First-principles data

- B4PAs2Sb [Pmm2]: DFT (PBE) lowest optical phonon frequency at Γ (imaginary shown as negative) 136.0 cm-1
- As2SiO5 [Cmc21, no. 36]: DFT (PBE) (remark: doubtful) b lattice parameter 5.035 Å
- Sn2SO, ultrathin sheet, biaxial in-plane strain ε = -1%: HSE06@PBE (remark: doubtful) electron affinity 3.4 eV
- MgSnTe2 [P-6m2, no. 187], pressure: 1 GPa: rev-vdW-DF2 cell length a 4.481 Å, c lattice constant 17.41 Å, theoretical density 4.369 g/cm3, mean nearest-neighbour distance 2.817 Å, distance from magnesium to the closest atom in its first coordination shell 2.680 Å, maximum first-shell bond length around magnesium 2.912 Å
- ZnK4CSe [R3m, no. 160], (0001) in-plane biaxial strain of -1%: DFT (PBE) lattice strain perpendicular to the (0001) planes 0.383 %
- InTa2C [P63/mmc, no. 194]: DFT (PBE) enthalpy of formation -0.4 eV per atom
- YH2Cl [P6/mmm, no. 191]: PET-OMAD-S (machine-learned potential) volume 16 A^3/atom
- L10 PdCo: DFT (PBE) density of states N(E) averaged over approximately EF ± 0.2 eV 1.304 states/eV per atom, mean Fermi speed 3.116 10⁵ m/s, spin polarization near the Fermi level -78.23 %, maximum site-projected spin moment 2.027 Bohr magnetons [experimental value: PdCo (phase not stated): ordered moment = 1.97 μB (for Co, neutron diffraction)]
- KF [Fm-3m], +1.5% uniaxial strain along [111], other dimensions held: CHGNet 0.3.0 (machine-learned potential) energy difference ΔE with respect to the unstrained lattice 0.466 meV/atom, longitudinal stress in uniaxial tension (+) or compression (−) 0.499 GPa
- ordered In0.5GaAl0.5O3 [Cm, no. 8], pressure: 3 GPa: MACE-MPA-0+D3(BJ) (machine-learned potential) volume 11 A^3/atom
- Al2InScO6 [R3, no. 146]: DFT (PBEsol) cell length a 5.102 Å, c lattice constant 13.23 Å, theoretical density 5.173 g/cm3, mean nearest-neighbour distance 1.923 Å
- Ni5PtFe2 [P4/mmm, no. 123]: SevenNet-l3i5 (machine-learned potential) GH 68.92 GPa, polycrystalline Young's modulus (Hill) 183.3 GPa, single-crystal elastic constant C11 279.8 GPa, single-crystal elastic constant C12 95.60 GPa, single-crystal elastic constant C13 153.4 GPa, single-crystal elastic constant C33 261.1 GPa
- ScGaO3 [R32], -1% biaxial strain in the (0001) plane: DFT (PBE) lattice strain perpendicular to the (0001) planes 0.865 %
- GeSe2 [P-3m1]: rev-vdW-DF2 theoretical density 5.560 g/cm3, mean nearest-neighbour distance 2.589 Å, cell length a 3.625 Å, c lattice constant 6.053 Å, minimum distance from Ge to any other atom 2.589 Å [experimental value: GeSe2 (layered, α-GeS2 type, P21/c): density = 4.39 g/cm³]
- AlHf4N3 [P63/mmc, no. 194]: LAK (remark: doubtful: it includes the strain energy of another functional's geometry) enthalpy of formation -1.5 eV per atom
- silicon carbide (SiC) [P-6m2, no. 187]: MACE-MPA-0 (machine-learned potential) ΔE relative to P3m1 1302 meV/atom